DFT results

Na6ZnGa2 [R-3m] by PBE => bulk modulus B0 17 GPa
Nb by PBEsol => bulk modulus B0 180 GPa; vs experiment: bulk modulus = 170.2 GPa (298 K, isothermal)
CdCrF4 [I4/mcm, No. 140] by PET-OMat-S (machine-learned potential) => bulk modulus B0 84 GPa
InGa4N5 [I-4m2, No. 119] by PET-OMAD-S+D3(BJ) (machine-learned potential) => bulk modulus B0 176 GPa
SnPbSi6 [R3m] by GFN1-xTB (tight binding) => bulk modulus B0 46 GPa
SiSSe [P3m1, No. 156] by optB88-vdW => bulk modulus B0 43 GPa
alpha-WO3 [P4/nmm, No. 129] by PBE => bulk modulus B0 153 GPa; vs experiment: WO3 (P21/c): bulk modulus = 27 GPa
Al3PAsSb [P3m1, No. 156] by PBEsol => bulk modulus B0 67 GPa